DFT results

optB88-vdW//rev-vdW-DF2 run on reaction Ru(cymene)(tmm)* + O* → Ru(tmm)* + cyclo[C(CH(CH3)2)CH(O)CHC(CH3)CHCH]* on Ru(0001) precovered with 7.5 O per nm², 1.59 nm² cell, cymene: p-cymene, tmm: trimethylenemethane (remark: the same calculation in rev-vdW-DF2 missed its lab check on clean surfaces' barriers; only an estimate, as no saddle converged) finished: barrier height from the separately adsorbed reactants = 2.52 eV
rev-vdW-DF2 run on reaction Rh(C2H4)2(acac)* + O* → Rh(CH3C(O)CHC(CH2)O)(C2H4)2* + OH* on Rh(111) precovered with 7.6 O per nm², 1.57 nm² cell, acac: acetylacetonate (remark: this method missed its lab check on clean surfaces' barriers; the layer has a lower arrangement that the search missed; the layer rearranges into a higher form than its reference, and a lower one may exist; the search may have missed a lower arrangement of the layer) finished: barrier height from the separately adsorbed reactants = 1.25 eV